[rev-vdW-DF2] pristine (111) facet of Au, ordered monolayer of the phosphonic acid C11H25O3P (R-PO(OH)2 → RPO3H* + ½ H2, R = undecyl), 3.92 molecules per nm², 2 per cell (remark: without the herringbone reconstruction): number of gauche torsions along the tails, N_g = 0 per cell, mean number of surface anchoring bonds = 2 per molecule, mean bond length between adsorbate O and surface Au = 2.30 Å